DFT results

Compound & Symmetry & System & Method & Remark & Result & expt. \\
\hline
trigonal ZnCd$_2$MgO$_4$ & P3m1, trigonal & (11$\bar{2}$0) face, 8.5 Å film & DFT (LDA) & doubtful: it includes the strain energy of another functional's geometry & surface energy 1.2 J/m2 & - \\
stishovite (SiO$_2$) & - & (110) face, 15.0 Å film & DFT-PBE & - & ionization energy 7.9 eV & SiO2 (amorphous): ionisation energy 9.4 eV \\
In$_2$GaAlN$_4$ & P3m1 & neutral point defect $\mathrm{Al_{Ga}}$ (site 1 of 2), simulation box of 48 atoms & DFT-PBEsol & - & computed widest gap near the Fermi level 0.203 eV; computed gap between filled and empty levels 0.203 eV & - \\
CaMgFeH6 & F-43m & - & DFT-PBEsol & - & computed widest gap near the Fermi level 1.521 eV; computed gap between filled and empty levels 1.521 eV & - \\
rhombohedral Ga$_3$InO$_6$ & R3, rhombohedral & - & PET-OMat-S (machine-learned potential) & - & volume 11 Å³/atom & - \\
monoclinic Ni$_6$ScC$_2$S$_2$ & Pm, monoclinic & - & DFT (r2SCAN) & doubtful: it includes the strain energy of another functional's geometry & energy of formation -0.3 eV/atom & - \\
monoclinic Zn$_3$SiGe$_2$N$_6$ & C2/m, monoclinic & - & DFT (LDA) & - & computed widest gap near the Fermi level 0.984 eV; computed gap between filled and empty levels 0.984 eV & - \\
monoclinic SnRu$_2$SeS$_2$ & Pc, monoclinic & (010) face, 6.0 Å film & DFT (LDA) & - & computed band gap 0.0 eV & - \\